First-principles data

r2SCAN meta-GGA gives the 4H polytype of SiC (P6₃mc) with indium substituted for 2.08% of its carbon atoms (1.0×10²¹ dopants per cm³) (periodic supercell, dopant charge state q = 0, h site next to 4 Si, undoped r2SCAN cell parameters, site point group 3m, SOC not included) (remark: not checked against measurements; another form is close in energy, and other methods may prefer it) a calculated mean energy of the majority-spin In p level in the gap (above the valence band edge) of 1.28 eV, a calculated bottom of the majority-spin In p level in the gap (above the valence band edge) of 1.15 eV, a calculated top of the majority-spin In p level in the gap (above the valence band edge) of 1.41 eV, an occupation of the majority-spin In-p level between the VBM and CBM of 100 % and a share on In of the majority-spin In p level in the gap of 31 %.